amorphous InGaZnO4 of low density (4.75 g/cm³), O atom (bonded to 1 In, 1 Ga and 1 Zn at 1.85 to 2.12 Å), defect-free, quenched sample 4 by LAK on r2SCAN geometries (remark: such values missed their lab check; a learned potential made the glass) -> ¹⁷O quadrupole coupling C_Q (eQV_zz/h) 5.41 MHz
amorphous phase of In-Ga-Zn-O with 1:1:2 cation stoichiometry, O atom (bonded to 1 In, 1 Ga and 2 Zn; 2.88 Å from the defect) at an O vacancy holding one H (charge +1; as H on metal; the missing O was bonded to 1 In, 1 Ga and 2 Zn; nearest metals Zn at 2.0 Å, Zn at 2.0 Å, In at 2.2 Å, Ga at 2.5 Å and Zn at 3.4 Å) by r2SCAN (remark: such values missed their lab check; a learned potential made the glass) -> ¹⁷O quadrupole coupling C_Q (eQV_zz/h) -2.63 MHz, electric field gradient asymmetry parameter 0.58
amorphous phase of In-Ga-Zn-O with 2:1:1 cation stoichiometry, O atom (bonded to 2 In and 1 Zn; 2.77 Å from the defect) at an O vacancy holding one H (charge +1; as H on metal; the missing O was bonded to 2 In and 1 Ga; nearest metals In at 2.1 Å, In at 2.4 Å, Zn at 2.6 Å, Ga at 2.7 Å and Zn at 3.1 Å) by LAK on r2SCAN geometries (remark: such values missed their lab check; a learned potential made the glass) -> ¹⁷O quadrupole coupling C_Q (eQV_zz/h) 4.59 MHz
am-Ga2O3, O atom (bonded to 4 Ga; to 3 Ga without the defect; 3.53 Å from the defect) at an O vacancy (charge +2; the missing O was bonded to 3 Ga; nearest metals Ga at 2.6 Å, Ga at 2.8 Å, Ga at 2.8 Å, Ga at 3.0 Å and Ga at 3.2 Å) by r2SCAN (remark: such values missed their lab check; a learned potential made the glass) -> ¹⁷O quadrupole coupling C_Q (eQV_zz/h) -3.93 MHz, electric field gradient asymmetry parameter 0.42